When CuZnGa2 (space group Cmcm, no. 63) ((010) plane strained biaxially by -1%) is calculated with HSE06, the calculated band gap is 0.00 eV. When MgAu5P (space group P4/mmm) is calculated with PBEsol+D3(BJ), the calculated band gap is 0.00 eV. When AlB3N3P (space group P-6m2) is calculated with HSE06, the calculated band gap is 1.19 eV. When CdSnBi2 (space group Fm-3m, no. 225) (P = 3 GPa) is calculated with HSEsol, the calculated band gap is 0.00 eV.